Computed values

At the DFT (r2SCAN) level, Cl segregated to the coincidence interface between Rh(111) and N-terminated wurtzite AlN(000-1) (substitutional at the most loosely packed Rh site, 0.75 nm² per solute, 4:3 supercell matching, rotation 30°, in-plane strain in AlN of -0.1% and -0.1%) (remark: not checked against measurements; an idealized interface, with no sites tried inside the AlN) shows a ΔE_seg (bulk Rh substitutional reference, negative = exothermic segregation) of -1.66 eV.